ordered In0.25Al0.75P [R3m], Ti_{In} defect, 1 in 4 | LDA | calculated width of the largest electronic gap close to E_F: 1.105 eV | calculated energy separation between the highest filled and lowest empty states: 0.000 eV
Bi2Pd5Sr [Immm], (001) surface, 5.7 Å film | PBEsol | surface formation energy: 1.05 J m-2